Simulation summary

| formula | symmetry | functional | percent change of axes for 1 percent of volume (a) | percent change of axes for 1 percent of volume (b) | percent change of axes for 1 percent of volume (c) |
|---|---|---|---|---|---|
| ThB$_{4}$O$_{8}$ | C2/c, No. 15 | r2SCAN | 0.24 | 0.35 | 0.41 |
| Ca5SnSe6 | C2/m | r2SCAN+rVV10 | 0.33 | 0.34 | 0.33 |